Computed values

Task: estimate the DFT (PBEsol) result for the band of the Si-N stretch of NH2 bonded to Si (mixed with the motion of the slab's own bonds; 4 modes per cell) at the reacting site after the step N-H* + HfCl4 → N-HfCl3* + HCl on α-cristobalite SiO2(101) with 4.9 NH2 per nm² (1.6 nm² cell) (remark: not checked against measurements; one of several forms of this termination; the product may have lower forms; rough, from few k-points).
Answer: in-plane infrared intensity I_x + I_y per cell 580 km/mol

Q: What does HISS give for H_{i}–Sn_{Hf} in baddeleyite-type hafnium oxide (total magnetic moment 0 μB for q = -1 and 1 μB for q = -2, metastable configuration at q = -2) (remark: one charge is never the lowest (negative U); the pair isn't bound at some charges; from an extrapolated curve; such barriers missed their lab check, and real ones can be far lower)?
A: The Marcus electron-capture barrier, q = -1 is 0.12 eV.